CeFe8Ni4 (C2/m) by r2SCAN → net magnetization 1.81 μB/atom
CaFeO2 (P-4m2) by r2SCAN+U+rVV10 → net magnetization 0.00 μB/atom
tetragonal KAlSiO4 (I-4, no. 82) by r2SCAN → net magnetization 0.00 μB/atom
trigonal Li2IrCuZn2 intermetallic (P-3m1, no. 164) by r2SCAN → net magnetization 0.00 μB/atom